Simulation summary

r2SCAN+rVV10 predicts that a shorted capacitor of polar (Pca21) Hf0.5Zr0.5O2 (001) between W(110) electrodes (8 cation planes thick, ordered alloy, bcc W strained to fit the film, single domain, polarization counted from cubic fluorite, with Sn in place of all the outermost cations at its top interface, polarized away from the top interface, planes counted from the interface that the polarization points away from) (remark: not checked against measurements; an interface reacted) has a local density of states at the Fermi energy in cation plane 7 of 0.0087 per eV per cation and a local density of states at the Fermi energy in cation plane 8 of 0.21 per eV per cation.
r2SCAN+rVV10 predicts that tetragonal (P4mm) BaTiO3(001) sandwiched between short-circuited Pt(001) electrodes (17 cation planes thick, ending in TiO2, fcc Pt strained to fit the film, abrupt single-domain model, with Sn in place of all the outermost cations at its top interface, polarized toward the top interface, reached by spontaneous reversal from the opposite polarity, planes counted from the interface that the polarization points away from) (remark: not checked against measurements) has a local density of states at the Fermi energy in cation plane 7 of 5.9e-06 per eV per cation, a local density of states at the Fermi energy in cation plane 8 of 6.8e-08 per eV per cation, a local density of states at the Fermi energy in cation plane 9 of 1.5e-06 per eV per cation, a local density of states at the Fermi energy in cation plane 10 of 8.5e-08 per eV per cation, a local density of states at the Fermi energy in cation plane 11 of 1.9e-05 per eV per cation and a local density of states at the Fermi energy in cation plane 12 of 4.3e-06 per eV per cation.
r2SCAN+rVV10 predicts that the IrAl/Zn0.67Mg0.33O/IrAl stack in short circuit ((0001)-oriented wurtzite film, Al-terminated (001) electrodes) (8 cation planes thick, ordered alloy with zigzag chains of the rarer cation, CsCl-type IrAl strained to fit the film, single domain, planes counted from the interface that the polarization points away from) (remark: not checked against measurements; the electrode is strained by up to 6.2%; an interface reacted) has a local density of states at the Fermi energy in cation plane 7 of 0.0099 per eV per cation and a local density of states at the Fermi energy in cation plane 8 of 0.046 per eV per cation.
r2SCAN+rVV10 gives tetragonal (P4mm) PbTiO3(001) sandwiched between short-circuited Fe(001) electrodes (17-cation-plane film with PbO terminations, bcc Fe matched to the film in-plane lattice, sharp interfaces, single domain, planes counted along the polarization direction) (remark: not checked against measurements) a local density of states at the Fermi energy in cation plane 7 of 1.3e-06 per eV per cation, a local density of states at the Fermi energy in cation plane 8 of 2.6e-06 per eV per cation, a local density of states at the Fermi energy in cation plane 9 of 8.5e-06 per eV per cation, a local density of states at the Fermi energy in cation plane 10 of 4.4e-05 per eV per cation, a local density of states at the Fermi energy in cation plane 11 of 8.4e-05 per eV per cation and a local density of states at the Fermi energy in cation plane 12 of 0.00082 per eV per cation.
r2SCAN+rVV10 predicts that a shorted capacitor of polar (Pca21) HfO2 (001) between RuAl(110) electrodes (8 cation planes thick, CsCl-type RuAl strained to fit the film, abrupt single-domain model, polarization counted from cubic fluorite, polarized from bottom to top, with one O moved from the film's outermost layer into the electrode at the top interface, one per 79 Å², neutral cell, planes counted from the interface that the polarization points away from) (remark: not checked against measurements) has a local density of states at the Fermi energy in cation plane 7 of 0.0049 per eV per cation and a local density of states at the Fermi energy in cation plane 8 of 0.11 per eV per cation.